Simulation summary

rhombohedral SrRh<sub>2</sub>Zn (11-20) (R-3m, No. 166), 10.9 Å thick film / GGA-PBEsol / mean density of states in a window of roughly ±0.2 eV centred on E<sub>F</sub> 0.939 states/eV per atom